Computed values

Tm4PtGe3 (thulium platinum germanide) [Pmm2], (001) surface plane; RPBE; adsorption energy of N by RPBE: -0.58 eV
MgCoGe2 (magnesium cobalt germanide) [Cmcm], (010) surface plane; RPBE; adsorption energy of N by RPBE: 0.09 eV
La3ZrIn12 intermetallic [P4/mmm], (114) surface plane; RPBE; adsorption energy of N by RPBE: 0.08 eV
Ba2AlGe2 (barium aluminum germanide) [Ibam], (010) surface plane; RPBE; adsorption energy of N by RPBE: 0.28 eV